DFT results

HfV (Pm-3m) / PBEsol / Poisson's ratio (Hill): 0.386 / longitudinal sound velocity vl (polycrystalline): 3.595 km/s / transverse elastic wave velocity in the polycrystal: 1.552 km/s / Debye temperature from elastic constants: 201.5 K
Bi2Ni2ZrMg (Fdd2), tantalum at the zirconium position (Ta_Zr), substituted fraction x = 1/4 / PBEsol / substitution energy E_sub: 2.0 eV
Cu4Y (I4/mmm), (001) surface, film thickness 6.7 Å / BEEF-vdW / N(E) within ~0.2 eV of EF: 0.441 states/eV per atom
ZrHfSbAs (P63mc), niobium at the zirconium position (Nb_Zr), substituted fraction x = 1/8 / r2SCAN+SOC / N(E) within ~0.4 eV of EF: 0.293 states/eV per atom
zinc-blende GaAs (F-43m), Re substituting for Ga, 1 in 16 / LDA (remark: doubtful: it includes the strain energy of another functional's geometry) / substitution energy E_sub: 3.2 eV
VO2 (Cmcm), (110) surface, film thickness 14.0 Å / HSE06 / maximum local spin moment: 1.607 μB
Ir3Mg2Sb, slab model of the (10-10) surface, thickness: approx. 8 Å, indexing: ordered cell, substitution: Zn for outermost Mg / HSE06 / WF: 4.9 eV
MoTiS4 (P-6m2), vanadium at the titanium position, substituted fraction x = 1/4 / rev-vdW-DF2 / N(E) within ~0.4 eV of EF: 0.287 states/eV per atom / DOS spin polarization near EF: 27.02 % / total magnetic moment per cell: 1.293 μB / maximum local spin moment: 0.687 μB
BaLi2As2 (I4/mmm), (100) surface, film thickness 11.2 Å / HSE06 / electron affinity: 2.1 eV
CdBaAsF (P4/nmm) / LDA (remark: doubtful: it includes the strain energy of another functional's geometry) / ΔEf: -2.0 eV atom⁻¹
La8PtAs3Te4 (R-3m), neutral As vacancy, 32-atom cell / HISS / N(E) within ~0.4 eV of EF: 0.504 states/eV per atom
Mn5WTa4 (P4/mmm) / r²SCAN / N(E) within ~0.2 eV of EF: 0.331 states/eV per atom
Zn5CdMg2O8 (P3m1), neutral cadmium antisite on the zinc site (Cd_Zn) (site 3 of 5), 64 atoms/cell / r²SCAN / average outward displacement of the defect's nearest neighbors: 0.172 Å / max. displacement of host atoms: 0.216 Å
Mn2PbCl6 (P-31m), (11-20) surface, film thickness 9.7 Å / r²SCAN / maximum local spin moment: 4.563 μB
TiMo2TaS8 (P-6m2) / BEEF-vdW / N(E) within ~0.4 eV of EF: 0.329 states/eV per atom
Pb4Sn3Te7 (P-1), neutral Sn vacancy (site 1 of 2), 28-atom cell, from the pure elements / r²SCAN (remark: doubtful: it includes the strain energy of another functional's geometry) / E_form: 0.8 eV